Simulation summary

At the transition-state theory on HSE06-D3(BJ)//r2SCAN+rVV10 level, the reaction O-H* + MoO2Cl2 → O-MoO2Cl* + HCl at a full inhibitor layer of 1,3-diisopropylimidazol-2-ylidene (bound by IiPr + H* → C9H17N2*; 0.7 per nm²) on OH-terminated amorphous SiO₂ (4.1 OH nm⁻²) (surface cell area 1.45 nm², p = 10 Pa) (remark: not checked against measurements; from a constrained structure, not a true saddle; one patch of a glass that a learned potential made; the slab has a lower form; with estimated vibrations) shows a log10 of the net rate per site in s⁻¹, ignoring competing reactions (250 °C) of 3.5, a log10 of the net rate per site in s⁻¹, ignoring competing reactions (400 °C) of 3.7 and a log10 of the net rate per site in s⁻¹, ignoring competing reactions (550 °C) of 3.1.
At the transition-state theory on optB88-vdW//r2SCAN+rVV10 level, the reaction Hf(NMe2)4 → Hf(NMe2)3* + NMe2* (Hf(NMe2)4 = tetrakis(dimethylamido)hafnium) at a full inhibitor layer of butylphosphonic acid (bound by BuPO3H2 → PC4H10O3* + ½ H2; 5.9 per nm²) on clean molybdenum (110) surface (surface cell area 1.54 nm², p = 10 Pa) (remark: not checked against measurements; a structure isn't fully relaxed; a surface atom is drawn up, over an unknown barrier; an inhibitor lifts off the surface, over an unknown barrier; from a constrained structure, not a true saddle; includes a rearrangement of the surface; its electronic state is in doubt; the final products' energy is unknown; the inhibitors move aside, over an unknown barrier; the top may be a constrained point on the way into the layer; with estimated vibrations) shows a log10 of the net rate per site in s⁻¹, ignoring competing reactions (150 °C) of -70.0, a log10 of the net rate per site in s⁻¹, ignoring competing reactions (250 °C) of -57.9 and a log10 of the net rate per site in s⁻¹, ignoring competing reactions (350 °C) of -49.5.
At the transition-state theory on rev-vdW-DF2//r2SCAN+rVV10 level, the reaction [C2H3O2]* + Mo(cht)(CO)3 → [C2H3O2]Mo(cht)(CO)2* + CO (Mo(cht)(CO)3 = tricarbonyl(cycloheptatriene)molybdenum) at a full inhibitor layer of acetic acid (bound by AcOH → C2H3O2* + ½ H2; 7.4 per nm²) on clean tungsten (110) surface (surface cell area 1.48 nm², p = 10 Pa) (remark: not checked against measurements; an unconfirmed saddle; with estimated vibrations) shows a log10 of the net rate per site in s⁻¹, ignoring competing reactions (150 °C) of -18.4, a log10 of the net rate per site in s⁻¹, ignoring competing reactions (250 °C) of -15.8 and a log10 of the net rate per site in s⁻¹, ignoring competing reactions (350 °C) of -14.0.
According to transition-state theory on r2SCAN+rVV10, the reaction [C5HF6O2]* + Ru(tmm)(CO)3 → [C5HF6O2]Ru(tmm)(CO)2* + CO (Ru(tmm)(CO)3 = tricarbonyl(trimethylenemethane)ruthenium) at a full inhibitor layer of hexafluoroacetylacetone (enol) (bound by Hhfac → C5HO2F6* + ½ H2; 2.8 per nm²) on bare TiN(100) surface (surface cell area 1.78 nm², p = 10 Pa) (remark: not checked against measurements; from a constrained structure, not a true saddle; its electronic state is in doubt; the final products' energy is unknown; with estimated vibrations) has a log10 of the net rate per site in s⁻¹, ignoring competing reactions (150 °C) of -63.1, a log10 of the net rate per site in s⁻¹, ignoring competing reactions (250 °C) of -51.5 and a log10 of the net rate per site in s⁻¹, ignoring competing reactions (350 °C) of -43.6.
At the transition-state theory on optB88-vdW//r2SCAN+rVV10 level, the reaction N-H* + Hf(NMe2)4 → N-Hf(NMe2)3* + HNMe2 (Hf(NMe2)4 = tetrakis(dimethylamido)hafnium) at a full inhibitor layer of HCOOH (bound by HCOOH + NH2* → CHO2* + NH3; 4.3 per nm²), less one molecule per cell, on a-Si₃N₄ surface bearing 4.3 NH₂ groups and 4.3 NH groups per nm² (surface cell area 1.16 nm², p = 10 Pa) (remark: not checked against measurements; an unconfirmed saddle; its edge-sharing tetrahedra may be unusually reactive; one patch of a glass that a learned potential made; other bonds change too; the separated products may be too high; the slab has a lower form; with estimated vibrations) shows a log10 of the net rate per site in s⁻¹, ignoring competing reactions (150 °C) of 0.4, a log10 of the net rate per site in s⁻¹, ignoring competing reactions (250 °C) of -0.8 and a log10 of the net rate per site in s⁻¹, ignoring competing reactions (350 °C) of -1.6.
According to transition-state theory on optB88-vdW//r2SCAN+rVV10, the reaction [C2H2N3]* + Mo(CO)6 → [C2H2N3]Mo(CO)5* + CO at a full inhibitor layer of 1,2,4-triazole (bound by triazole + OH* → C2H2N3* + H2O; 2.7 per nm²), less one molecule per cell, on OH-terminated amorphous Al₂O₃ (7.2 OH nm⁻²) (surface cell area 1.11 nm², p = 10 Pa) (remark: not checked against measurements; an unconfirmed saddle; one patch of a glass that a learned potential made; the separated products may be too high; the slab has a lower form; with estimated vibrations) has a log10 of the net rate per site in s⁻¹, ignoring competing reactions (150 °C) of -8.3, a log10 of the net rate per site in s⁻¹, ignoring competing reactions (250 °C) of -6.7 and a log10 of the net rate per site in s⁻¹, ignoring competing reactions (350 °C) of -5.5.
At the transition-state theory on HSE06-D3(BJ)//r2SCAN+rVV10 level, the reaction HfI4 → HfI3* + I* on OH-terminated amorphous HfO₂ (6.7 OH nm⁻²) (surface cell area 1.19 nm², p = 10 Pa) (remark: r2SCAN+rVV10 missed its lab check on sticking probabilities; one patch of a glass that a learned potential made; the product can fall back, so it assumes a further step that takes 1 s) shows a log10 of the net rate per site in s⁻¹, ignoring competing reactions (150 °C) of -4.4, a log10 of the net rate per site in s⁻¹, ignoring competing reactions (250 °C) of -3.7, a log10 of the net rate per site in s⁻¹, ignoring competing reactions (350 °C) of -3.2 and a log10 of the net rate per site in s⁻¹, ignoring competing reactions (450 °C) of -2.8.
At the transition-state theory on optB88-vdW//r2SCAN+rVV10 level, the reaction Mo(NtBu)2(NMe2)2 → Mo(NtBu)2(NMe2)* + NMe2* (Mo(NtBu)2(NMe2)2 = bis(tert-butylimido)bis(dimethylamido)molybdenum) on clean copper (111) surface (surface cell area 1.48 nm², p = 10 Pa) (remark: r2SCAN+rVV10 missed its lab check on sticking probabilities; the product can fall back, so it assumes a further step that takes 1 s) shows a log10 of the net rate per site in s⁻¹, ignoring competing reactions (150 °C) of 2.6, a log10 of the net rate per site in s⁻¹, ignoring competing reactions (250 °C) of 0.1, a log10 of the net rate per site in s⁻¹, ignoring competing reactions (350 °C) of -2.5 and a log10 of the net rate per site in s⁻¹, ignoring competing reactions (450 °C) of -4.4.
According to transition-state theory on r2SCAN+rVV10, the reaction TiCl4 → TiCl3* + Cl* at a full inhibitor layer of (dimethylamino)trimethylsilane (bound by SiMe3(NMe2) → SiC5H14N* + ½ H2; 1.9 per nm²), less one molecule per cell, on clean ruthenium (0001) surface (surface cell area 1.57 nm², p = 10 Pa) (remark: not checked against measurements; an unconfirmed saddle; the product can fall back, so it assumes a further step that takes 1 s; with estimated vibrations) has a log10 of the net rate per site in s⁻¹, ignoring competing reactions (150 °C) of -4.7, a log10 of the net rate per site in s⁻¹, ignoring competing reactions (250 °C) of -3.6 and a log10 of the net rate per site in s⁻¹, ignoring competing reactions (350 °C) of -2.9.